First-principles data

formula  case  functional  remark  relaxed depth of the retained Cl below the topmost host atom (negative if above) [angstrom]  N_broken, slab bonds still broken between remaining atoms after relaxing
Cu(111) without adsorbates  one impact of a neutral 5 eV Cl atom, normal incidence, impact line 0.71 Å from one top Cu atom and 1.90 Å from another top Cu atom, slab at 0 K  r2SCAN molecular dynamics  not checked against measurements; one trajectory, not a mean  -1.9  0.00